DFT results

Tl2SrSiO4 (space group No. 31) by r²SCAN+rVV10 shifted to the HSE06 gap => a-axis refractive index at 589 nm 2.25, refractive index at 589 nm for light polarized along b 2.14, index of refraction along c at a wavelength of 589 nm 2.18